## TlYTe4 (P4/nbm)
r²SCAN results
crystal density: 6.57 g/cm^3
energy above the convex hull of competing phases: 17 meV atom⁻¹
E_coh: 3.37 eV per atom

## fluorite-type cobalt disilicide (No. 225), no spin
r²SCAN results
crystal density: 5.09 g/cm^3
E_coh: 5.09 eV per atom
electronic density of states at the Fermi level N(EF): 0.318 per eV per atom
measured: CoSi2 (Fm-3m): cohesive energy = 341.1 kcal/mol (latent heat of sublimation); CoSi2 (cubic, Fm-3m): density = 4.94 g/cm³ (theoretical density)

## monoclinic Sr7Cu8SnO16 (No. 5)
r2SCAN+U results
crystal density: 5.92 g/cm^3
energy above the convex hull of competing phases: 89 meV atom⁻¹
electronic density of states at the Fermi level N(EF): 0.12 per eV per atom

## cubic Zr3TaN4 (No. 221)
r²SCAN results
crystal density: 9.10 g/cm^3
energy above the convex hull of competing phases: 120 meV atom⁻¹
E_coh: 7.19 eV per atom
electronic density of states at the Fermi level N(EF): 0.36 per eV per atom

## tetragonal AgGa3P2Te2 (No. 115)
r2SCAN+rVV10 results
crystal density: 5.33 g/cm^3
energy above the convex hull of competing phases: 62 meV atom⁻¹
E_coh: 3.39 eV per atom

## monoclinic Mg2Si2As3P (No. 5)
r²SCAN results
crystal density: 3.29 g/cm^3
energy above the convex hull of competing phases: 2 meV atom⁻¹
E_coh: 3.54 eV per atom

## monoclinic Zr4AsTe5 (No. 12)
r²SCAN results
crystal density: 6.27 g/cm^3
energy above the convex hull of competing phases: 60 meV atom⁻¹
E_coh: 4.77 eV per atom
electronic density of states at the Fermi level N(EF): 0.38 per eV per atom

## tetragonal Nb3Tc2 (No. 139)
r²SCAN results
crystal density: 9.59 g/cm^3
energy above the convex hull of competing phases: 0 meV atom⁻¹
E_coh: 6.72 eV per atom
electronic density of states at the Fermi level N(EF): 0.41 per eV per atom

## Ba2V3O9 (Cc)
r2SCAN+U results
crystal density: 4.72 g/cm^3
energy above the convex hull of competing phases: -6 meV atom⁻¹

## tetragonal LiCuO (No. 139)
r²SCAN results
crystal density: 4.26 g/cm^3
E_coh: 4.07 eV per atom

## tetragonal CaSb2Se2F4 (No. 139)
r²SCAN results
crystal density: 5.69 g/cm^3
energy above the convex hull of competing phases: 144 meV atom⁻¹
E_coh: 3.85 eV per atom

## cubic Cd3ZnS4 (No. 215)
r2SCAN+rVV10 results
crystal density: 4.69 g/cm^3
energy above the convex hull of competing phases: 12 meV atom⁻¹
E_coh: 3.07 eV per atom

## Cd2As2O7 (C2/c)
r²SCAN results
crystal density: 5.36 g/cm^3
energy above the convex hull of competing phases: -2 meV atom⁻¹
E_coh: 3.95 eV per atom

## tetragonal ThNi2Sn2 (No. 129)
r²SCAN results
crystal density: 9.89 g/cm^3
energy above the convex hull of competing phases: -5 meV atom⁻¹
E_coh: 4.85 eV per atom
electronic density of states at the Fermi level N(EF): 0.45 per eV per atom

## trigonal Mg2Al7 (No. 162)
PBEsol results
crystal density: 2.51 g/cm^3
energy above the convex hull of competing phases: 25 meV atom⁻¹
electronic density of states at the Fermi level N(EF): 0.42 per eV per atom

## monoclinic CrZrTe4 (No. 10)
r2SCAN+rVV10 results
crystal density: 6.33 g/cm^3
energy above the convex hull of competing phases: 51 meV atom⁻¹
E_coh: 3.97 eV per atom
electronic density of states at the Fermi level N(EF): 0.38 per eV per atom

## wurtzite indium nitride
r²SCAN results
crystal density: 6.86 g/cm^3
E_coh: 3.69 eV per atom
measured: density = 6.8 g/cm³ (298 K), cohesive energy = 3.86 eV per atom (heats of formation)

## Hg8Zn3MoTe12 (P1)
r2SCAN+rVV10 results
crystal density: 7.26 g/cm^3
energy above the convex hull of competing phases: 108 meV atom⁻¹
E_coh: 2.12 eV per atom
electronic density of states at the Fermi level N(EF): 0.02 per eV per atom

## B11 TiAg
r²SCAN results
crystal density: 7.55 g/cm^3
energy above the convex hull of competing phases: -11 meV atom⁻¹
E_coh: 3.83 eV per atom
electronic density of states at the Fermi level N(EF): 0.33 per eV per atom

## tetragonal Ni5AsSe2 (No. 139)
r²SCAN results
crystal density: 7.31 g/cm^3
energy above the convex hull of competing phases: 17 meV atom⁻¹
E_coh: 4.16 eV per atom
electronic density of states at the Fermi level N(EF): 0.76 per eV per atom

## triclinic V40SiC16 (No. 1), no spin
r²SCAN results
crystal density: 6.17 g/cm^3
E_coh: 5.93 eV per atom
electronic density of states at the Fermi level N(EF): 0.513 per eV per atom

## GeSiSe3 (C2/m)
r2SCAN+D4 results
crystal density: 4.40 g/cm^3
energy above the convex hull of competing phases: 59 meV atom⁻¹

## orthorhombic La2ZrS5 (No. 62)
r²SCAN results
crystal density: 4.95 g/cm^3
energy above the convex hull of competing phases: -52 meV atom⁻¹
E_coh: 5.84 eV per atom
measured: density = 5.05 g/cm³

## orthorhombic La3HgO2 (No. 71)
r²SCAN results
crystal density: 7.69 g/cm^3
energy above the convex hull of competing phases: 9 meV atom⁻¹
E_coh: 5.24 eV per atom
electronic density of states at the Fermi level N(EF): 0.56 per eV per atom

## matlockite-type BaClF (P4/nmm)
r2SCAN+rVV10 results
crystal density: 4.63 g/cm^3
energy above the convex hull of competing phases: -59 meV atom⁻¹
E_coh: 5.18 eV per atom
measured: density = 4.51 g/cm³ (tetragonal, 291 K)

## rhombohedral BaSr4O5 (No. 166)
r²SCAN results
crystal density: 5.25 g/cm^3
energy above the convex hull of competing phases: 14 meV atom⁻¹
E_coh: 5.26 eV per atom

## ZrCuSiAs-type LaMnAsO (P4/nmm)
r²SCAN results
crystal density: 6.15 g/cm^3
energy above the convex hull of competing phases: -174 meV atom⁻¹
E_coh: 5.42 eV per atom

## gamma-boron
r²SCAN results
crystal density: 2.57 g/cm^3
energy above the convex hull of competing phases: 29 meV atom⁻¹
E_coh: 6.16 eV per atom
measured: density = 2.52 g/cm³ (γ (orthorhombic)); B (phase not stated): cohesive energy = 565 kJ/mol, or 5.86 eV per atom (atomisation enthalpy at 298 K)

## ZrNb2C3 (C2/m)
r²SCAN results
crystal density: 7.35 g/cm^3
energy above the convex hull of competing phases: 8 meV atom⁻¹
E_coh: 7.66 eV per atom
electronic density of states at the Fermi level N(EF): 0.29 per eV per atom

## InS (Pnnm)
r²SCAN results
crystal density: 4.91 g/cm^3
energy above the convex hull of competing phases: -37 meV atom⁻¹
E_coh: 3.38 eV per atom
measured: density = 5.2 g/cm³ (orthorhombic, 298 K)

## MnPt7Sb2 (I4/mmm)
r²SCAN results
crystal density: 15.69 g/cm^3
energy above the convex hull of competing phases: 5 meV atom⁻¹
E_coh: 5.19 eV per atom
electronic density of states at the Fermi level N(EF): 0.42 per eV per atom

## triclinic AgBiP2S6 (No. 2)
r2SCAN+rVV10 results
crystal density: 4.33 g/cm^3
energy above the convex hull of competing phases: -11 meV atom⁻¹
E_coh: 3.47 eV per atom